crystal, symmetry, theory, lowest q = 0 optical phonon frequency ν_opt (minus sign if imaginary) [1/cm]
Cu₃Co, #71, EAM (force field), -75.20